At the r2SCAN + transition-state theory with r2SCAN vibrations level, the silicon adatom on the mixed silicon–tungsten-terminated (103) face of WSi$_{2}$ in the C11b structure (non-reconstructed surface) (remark: this method missed its lab check on pure metals' adatoms; this ideal face wouldn't be stable in equilibrium) shows a log10 D$_{defect}$ (cm²/s) at 300 °C, ⊥ [010] of -9.6.